DFT results

At the HSE06-D3(BJ)//r2SCAN+rVV10 level, the etch step (*Si)2(*SiBr)SiBr + H2O(g) → (*Si)2(*SiBr)Si(OH) + HBr(g) (H2O replacing Br) on Br-Si(100) surface (2×1, 1 Br on each dimer atom) (1.18 nm² cell) (remark: its k-points omit Γ, so the gap may be too wide) shows a calculated gap of the thin slab with its surface states (before the step) of 1.93 eV, a highest occupied level of the slab (before the step, relative to vacuum) of -6.26 eV, a lowest unoccupied level of the slab (before the step, relative to vacuum) of -4.33 eV, a calculated gap of the thin slab with its surface states (after the step, with any gaseous product gone) of 1.94 eV, a highest occupied level of the slab (after the step, with any gaseous product gone, relative to vacuum) of -6.23 eV and a lowest unoccupied level of the slab (after the step, with any gaseous product gone, relative to vacuum) of -4.29 eV.